DFT results

Within r2SCAN, against HSE06's band edges, Hᵢ in Ga₃AlO₆ in Cm is found to have a donor level below the CBM of 0.42 eV, an acceptor ionization energy ΔEA from the valence band edge of 4.19 eV, a deepest defect level measured from the nearest band edge of 0.42 eV and a formation energy of interstitial H⁺ with the Fermi level at the valence band maximum (H₂ gas reference) of -2.02 eV.
Within r2SCAN, against HSE06's band edges, N_O in sinhalite (MgAlBO₄) is found to have a donor level below the CBM of 6.76 eV, an acceptor ionization energy ΔEA from the valence band edge of 2.96 eV and a deepest-level depth for N of 2.96 eV.
F on O's site in Na15Mg4Al7Sn4O30 in C2 was studied in a hydrogen-like model (on r2SCAN's band mass) (remark: a hydrogen-like estimate), where its donor level below the CBM equals 0.08 eV and its deepest defect level measured from the nearest band edge equals 0.08 eV.
Within r2SCAN, against HSE06's band edges, Fᵢ in Be₂SiCN₄ in Pc is found to have a donor level below the CBM of 3.56 eV, an acceptor ionization energy ΔEA from the valence band edge of 2.94 eV and a deepest defect level measured from the nearest band edge of 2.92 eV.
Interstitial H in Te4S5 in C2 was studied in r2SCAN+rVV10, against HSE06's band edges, where its donor level below the CBM equals 0.63 eV, its acceptor ionization energy ΔEA from the valence band edge equals 0.68 eV, its deepest defect level measured from the nearest band edge equals 0.63 eV and its formation energy of interstitial H⁺ with the Fermi level at the valence band maximum equals 0.73 eV.
N_O in BeAl₂O₄ (beryllium aluminium oxide) in Imma was studied in r2SCAN, against HSE06's band edges, where its donor level below the CBM equals 5.63 eV, its acceptor ionization energy ΔEA from the valence band edge equals 3.63 eV and its deepest-level depth for N equals 3.03 eV.
Hᵢ in stannite Cu₂CdSiTe₄ was studied in r2SCAN, against HSE06's band edges, where its donor level below the CBM equals 0.78 eV, its acceptor ionization energy ΔEA from the valence band edge equals 0.50 eV, its deepest defect level measured from the nearest band edge equals 0.50 eV and its formation energy of interstitial H⁺ with the Fermi level at the valence band maximum equals 1.29 eV.
Within r2SCAN, against HSE06's band edges, Hᵢ in orthorhombic scandium tungstate is found to have a donor level below the CBM of 1.38 eV, an acceptor ionization energy ΔEA from the valence band edge of 4.36 eV, a deepest defect level measured from the nearest band edge of 1.38 eV and a formation energy of interstitial H⁺ with the Fermi level at the valence band maximum (H₂ gas reference) of -2.33 eV.
P_S in Na₄Zn₃S₅ in Pnma was studied in r2SCAN, against HSE06's band edges, where its donor level below the CBM equals 2.28 eV, its acceptor ionization energy ΔEA from the valence band edge equals 1.27 eV and its deepest defect level measured from the nearest band edge equals 1.27 eV.
Hᵢ in CuBS₂ in Pna2₁ was studied in r2SCAN+rVV10, against HSE06's band edges, where its donor level below the CBM equals 2.24 eV, its acceptor ionization energy ΔEA from the valence band edge equals 1.06 eV and its deepest defect level measured from the nearest band edge equals 1.06 eV.
Cuᵢ in BiTa₃O₉ in P2₁/m was studied in r2SCAN, against HSE06's band edges, where its donor level below the CBM equals 0.38 eV, its deepest defect level measured from the nearest band edge equals 2.02 eV and its acceptor ionization energy ΔEA from the valence band edge equals 3.87 eV.
Within r2SCAN+rVV10, against HSE06's band edges, Hᵢ in GaB₃As₄ in I4̄2m is found to have a donor level below the CBM of 0.90 eV, an acceptor ionization energy ΔEA from the valence band edge of 0.56 eV, a deepest defect level measured from the nearest band edge of 0.56 eV and a formation energy of interstitial H⁺ with the Fermi level at the valence band maximum of 2.09 eV.
Hᵢ in La₃TaO₇ in Pnma was studied in r2SCAN, against HSE06's band edges, where its donor level below the CBM equals 1.47 eV, its acceptor ionization energy ΔEA from the valence band edge equals 3.61 eV, its deepest defect level measured from the nearest band edge equals 1.47 eV and its formation energy of interstitial H⁺ with the Fermi level at the valence band maximum (H₂ gas reference) equals -2.04 eV.
Within r2SCAN, against HSE06's band edges, Gaᵢ in Ca₃Al₂P₄ in C2/c is found to have a donor level below the CBM of 0.40 eV, an acceptor ionization energy ΔEA from the valence band edge of 1.53 eV and a deepest defect level measured from the nearest band edge of 0.68 eV.
Within r2SCAN, against HSE06's band edges, interstitial Ar in CaSc2TeO7 in Cmcm is found to have a donor level below the CBM of 2.30 eV, an acceptor ionization energy ΔEA from the valence band edge of 3.31 eV and a deepest defect level measured from the nearest band edge of 1.62 eV.
Be_B in SrB₅C₂N₂H₃ in Cmc2₁ was studied in r2SCAN, against HSE06's band edges, where its donor level below the CBM equals 1.41 eV, its acceptor ionization energy ΔEA from the valence band edge equals 1.05 eV and its deepest defect level measured from the nearest band edge equals 1.05 eV.
P_S in LiCuZnSiS₄ in P4̄2₁m was studied in r2SCAN, against HSE06's band edges, where its donor level below the CBM equals 2.51 eV, its acceptor ionization energy ΔEA from the valence band edge equals 1.44 eV and its deepest defect level measured from the nearest band edge equals 1.44 eV.
Within r2SCAN, against HSE06's band edges, N_O in BaSrO₂ in R3̄m is found to have a donor level below the CBM of 2.67 eV, an acceptor ionization energy ΔEA from the valence band edge of 2.47 eV and a deepest-level depth for N of 1.53 eV.
Within r2SCAN+rVV10, against HSE06's band edges, Hᵢ in PdPtS₄ in P2₁/c is found to have a donor level below the CBM of 0.61 eV, an acceptor ionization energy ΔEA from the valence band edge of 0.58 eV, a deepest defect level measured from the nearest band edge of 0.58 eV and a formation energy of interstitial H⁺ with the Fermi level at the valence band maximum of 0.79 eV.
Hᵢ in Sr₃Pb₂SnTe₆ in C2/m was studied in r2SCAN, against HSE06's band edges, where its donor level below the CBM equals 1.12 eV, its acceptor ionization energy ΔEA from the valence band edge equals 0.78 eV, its deepest defect level measured from the nearest band edge equals 0.78 eV and its formation energy of interstitial H⁺ with the Fermi level at the valence band maximum (H₂ gas reference) equals 1.06 eV.
A vanadium atom occupying a Be lattice site in BeSi₂CN₂ in Cm was studied in r2SCAN, against HSE06's band edges, where its donor level below the CBM equals 0.81 eV, its acceptor ionization energy ΔEA from the valence band edge equals 3.56 eV and its deepest-level depth for V equals 0.87 eV.
Within r2SCAN, against HSE06's band edges, Hᵢ in Cu₃PSe₂S₂ in Pc is found to have a donor level below the CBM of 0.88 eV, a deepest defect level measured from the nearest band edge of 0.74 eV, an acceptor ionization energy ΔEA from the valence band edge of 0.74 eV and a formation energy of interstitial H⁺ with the Fermi level at the valence band maximum of 1.09 eV.
N_O in Mg₂GeO₄ (magnesium orthogermanate) in Fd3̄m was studied in r2SCAN, against HSE06's band edges, where its donor level below the CBM equals 3.48 eV, its deepest-level depth for N equals 2.10 eV and its acceptor ionization energy ΔEA from the valence band edge equals 3.13 eV.
Within r2SCAN, against HSE06's band edges, Ga_Ge in AgInGeS₄ in I4̄ is found to have a donor level below the CBM of 1.85 eV, an acceptor ionization energy ΔEA from the valence band edge of 0.16 eV, a deepest defect level measured from the nearest band edge of 0.16 eV, an E_peak of the acceptor emission of 1.76 eV and a classical carrier capture barrier ΔEb of 7.94 eV.